First-principles data

Compound; Symmetry; Case; Functional; Result
Mn1 Pt2 Sc1; No. 139; (100) slab, t_film = 8.2 Å; HSE; magnetic moment 1.16 μB per atom
Al2 Lu3 N1 Sc3; No. 42; -; r²SCAN; bulk modulus 78 GPa
Co3 Ni1 Si6 V2; No. 160; neutral cobalt-site vacancy (v_Co) (site 3 of 3), supercell of 36 atoms; GGA-PBEsol; density of states within about 0.4 eV of the Fermi level 0.486 states/eV per atom
SnI2; C2/m; sheet, 2 layers; rVV10; cleavage energy 0.22 J/m²